r²SCAN+rVV10, against HSE06's band edges gives Pd replacing Ag in AlBeCdAgS$_4$ (space group Pc) a depth of the defect's deepest level from the nearer band edge of 1.49 eV, a depth of the donor charge transition level from the CBM of 2.60 eV, an acceptor ionization energy of 1.90 eV, a classical capture barrier of 1.46 eV and an acceptor-related photoluminescence band maximum ħω_max of 1.51 eV.